compound, symmetry, system, functional, work function [eV]
TiPd5Au4, Cmmm, (010) surface, r2SCAN meta-GGA, 5.19